Simulation summary

formula & space group & system & functional & remark & result \\
\hline
BHI₂ on Mo(111) & - & - & detailed balance with unit sticking on optB88-vdW//rev-vdW-DF2 & the same calculation in rev-vdW-DF2 missed its lab check on binding energies; some starts fell apart, so it may be short-lived & log10(k$_{des}$/s⁻¹) at 200 °C 4.0; log10(k$_{des}$/s⁻¹) at 300 °C 6.1; log10(k$_{des}$/s⁻¹) at 400 °C 7.5 \\
alpha-aluminum(III) oxide & - & La$_\text{Al}$–Zr$_\text{Al}$ center, ground-state configuration in each charge state & HSE06 & not checked against measurements & Ω$_{rel}$ for q = -1 with E$_{F}$ at the valence-band maximum 33.8 Å³; relaxation volume in charge state -1 with the Fermi level at the conduction band minimum 25.6 Å³ \\
reaction Ru(CH2CHCH2)2(cod)* → Ru(CH2CHCH2)2* + cod* on Ru(0001) precovered with 7.5 NH per nm² & - & 1.59 nm² cell, cod: 1,5-cyclooctadiene & harmonic transition-state theory on rev-vdW-DF2 & this method missed its lab check on clean surfaces' barriers; the layer has a lower arrangement that the search missed; may be too fast, as any rise to the separated fragments isn't counted & log10(k$_{f}$/s⁻¹) at 200 °C -9.1; log10(k$_{f}$/s⁻¹) at 300 °C -4.6; log10(k$_{f}$/s⁻¹) at 400 °C -1.5; log₁₀ of the reaction probability per gas-surface collision at 300 °C, without blocking by the layer -15.1 \\
β-Si3N4(0001) with 6.0 NH2 and 6.0 NH per nm² & - & band of the antisymmetric Si-N stretch of N bonded to Hf and two Si (one mode per cell) at the reacting site after the step N-H* + N-HfCl3* → (N)2HfCl2* + HCl (earlier: HfCl4 binds at N-H and loses Cl as HCl), 1.5 nm² cell & r2SCAN+rVV10 & not checked against measurements; the product may have lower forms & out-of-plane IR intensity per cell 51 km/mol \\
an O vacancy with added 2 H near the interface of monoclinic HfO2(001) on amorphous SiO2 & - & 2.5 Å into the monoclinic HfO2 from interface 1 & HSE06 & one site in one model; the passivant doesn't stay bonded at the defect; its depth differs with its charge; this method missed its lab check & 177Hf isotropic hyperfine interaction at the main spin-bearing atom, charge state +3 226.3 MHz \\
monolayer of NbOI$_{2}$-type NbOClI (Cl and I on alternate bridges, with the metals paired across Cl) & - & in a form with the cell's two metals shifted opposite ways, on its own relaxed lattice & r2SCAN+rVV10 & not checked against measurements & energy difference ΔE (this structure minus the polar one) 2.86 meV per 8-atom cell \\
monoclinic HfO2 & P21/c & Nb on Hf's site next to Sr on Hf's site, in its lowest form at each charge & DD-r2SCAN & not checked against measurements & Ω$_{rel}$ for q = -2 with E$_{F}$ at the valence-band maximum 13.2 Å³; relaxation volume in charge state -2 with the Fermi level at the conduction band minimum 10.7 Å³ \\
B substitution for Si at the Si-terminated CoSi$_{2}$(111) ∥ N-terminated wurtzite AlN(000$\bar{1}$) CSL interface & - & areal solute density 1/1.10 nm⁻², commensurate 9:13 surface cells, θ = 13.9°, ε(AlN) = 0.7%, 0.7% & r2SCAN & not checked against measurements; an idealized interface, with no sites tried inside the AlN; the solute relaxes over 1 Å off that site & E$_{seg}$ at the most stable segregation site, relative to a substitutional site in bulk CoSi$_{2}$ (negative if bound) -1.69 eV \\
amorphous In-Ga-Zn oxide (In:Ga:Zn = 2:3:1) & - & In atom (bonded to 6 O; 3.41 Å from the defect) at an O vacancy holding two H (charge 0; as two H on metals; the missing O was bonded to 2 In and 2 Ga; nearest metals Ga at 2.2 Å, In at 2.3 Å, In at 2.4 Å, Ga at 2.5 Å and In at 3.4 Å) & LAK on r2SCAN geometries & such values missed their lab check, which had only other elements; a learned potential made the glass & ¹¹⁵In NMR quadrupolar coupling parameter C_Q -186 MHz \\
amorphous mixed oxide of indium, gallium and zinc in the atomic proportions 1:2:1 & - & Ga atom (bonded to 4 O at 1.85 to 1.91 Å) (the higher in coupling of 2 such), pristine, quenched model 5 & r2SCAN with semicore states & such values missed their lab check; a learned potential made the glass & ⁷¹Ga QCC (C_Q) 24.2 MHz \\
reaction Si(OH)$_{3}$-OH + F⁻ (Si–O cleavage, aq) & - & etchant 1 mol dm⁻³, 1 additional explicit solvent water, associative mechanism & DLPNO-CCSD(T)/CBS//B3LYP-D4 plus ωB97M-V/SMD solvation & this method missed its lab check; with so few waters the separated reactants lie too high, so the etchant seems too reactive & reactant-complex free energy at 25 °C, referenced to the free reactants -14.3 kJ mol⁻¹; relative Gibbs energy of TS1 (Si-F formation, 25 °C, separated reactants taken as zero) 1.6 kJ mol⁻¹; relative Gibbs energy of the intermediate adduct (25 °C, separated reactants taken as zero) -15.4 kJ mol⁻¹; ΔG(separated reactants → TS2) for Si–O bond cleavage with transfer of hydrogen at 25 °C 41.4 kJ mol⁻¹; Gibbs free energy of the product complex relative to the separated reactants at 25 °C -8.2 kJ mol⁻¹ \\
low-density a-InGaZnO$_{4}$ (ρ = 4.75 g/cm³) & - & In atom (neighbours O at 2.09, 2.10, 2.14, 2.21 and 2.22 Å; nearest metal Ga at 2.99 Å; 3.76 Å from the defect) at an O vacancy with one H 3.1 Å away (charge 0; as H on metal; the missing O was bonded to 1 In, 1 Ga and 1 Zn; the metals nearest to the vacant site are In at 1.7 Å, Zn at 2.2 Å, Zn at 3.2 Å, In at 3.4 Å and Ga at 3.4 Å) & LAK on r2SCAN geometries & a learned potential made the glass; this form is never the stable one in HSE06 & s-orbital spin population in the atom's PAW sphere 0.004 electrons; spin-up minus spin-down p occupancy of the atom's PAW sphere 0.002 electrons; l = 2 spin population in the atom's PAW augmentation sphere 0.000 electrons \\
α-cristobalite SiO2(101) with 4.9 single silanols per nm² & - & band of the B-O stretch of O bonded to B and Hf (mixed with the B-O stretch of O bonded to B and Si; one mode per cell) at the reacting site after the step B-O-H* + Hf(NMe2)4 → B-O-Hf(NMe2)3* + HNMe2 (earlier: BCl3 binds at O-H and loses Cl as HCl, then H2O replaces the grafted group's Cl with OH, releasing HCl (twice)), 1.6 nm² cell & rev-vdW-DF2 & such values missed their lab check in r2SCAN+rVV10; the product may have lower forms & harmonic frequency 1345 cm⁻¹ \\
elementary step SiH$_{4}$* → SiH$_{3}$* + H* on CoSi(100) (Co/Si termination) precovered with 1.9 cyclopentadienyl (Cp) per nm² & - & in-plane cell area 1.56 nm² & harmonic transition-state theory on rev-vdW-DF2 & this method missed its lab check on clean surfaces' barriers & log10(k$_{f}$/s⁻¹) at 200 °C 12.3; log10(k$_{f}$/s⁻¹) at 300 °C 12.6; log10(k$_{f}$/s⁻¹) at 400 °C 12.7; log₁₀(k_−1/s⁻¹), reverse step, per site with θ = 1 for each reacting adsorbate, T = 300 °C 9.4; log₁₀ of the reaction probability per gas-surface collision at 300 °C, without blocking by the layer 0.0 \\
amorphous Ga-Zn oxide (Ga:Zn = 5:1) & - & Ga atom (neighbours O at 1.81, 1.83 and 1.85 Å; H at 1.67 Å; nearest metal Ga at 2.83 Å; 1.67 Å from the defect) at an O vacancy holding two H (charge +2; as one H on metal and a hydroxyl; the missing O was bonded to 3 Ga; nearest metals Ga at 1.8 Å, Ga at 1.8 Å, Ga at 2.5 Å, Ga at 3.3 Å and Ga at 3.4 Å) & HSE06 on r2SCAN geometries & such values missed their lab check; a learned potential made the glass & ⁷¹Ga QCC (C_Q) -16.3 MHz; EFG asymmetry parameter η 0.14 \\
subsurface O interstitial at the Al-terminated NiAl(100) surface & - & O adlayer at 10.6 at./nm² (7 at./cell), most weakly held atom buried at its energetically preferred site 2.15–4.3 Å down, rest of the layer still on the surface & rev-vdW-DF2 & the layer reconstructs the surface, and other reconstructions may be lower; a whole plane shifted sideways, so it may depend on the slab's size; metastable, as a structure with another adatom moved lies lower & O z-coordinate relative to the top atoms of the clean slab (positive towards vacuum) -2.41 angstrom; nearest-neighbor O–Al distance 1.89 angstrom; nearest-neighbor O–Ni distance 2.10 angstrom; d(O–O) to the nearest other atom of the adlayer 4.47 angstrom; Bader charge on O -1.65 e \\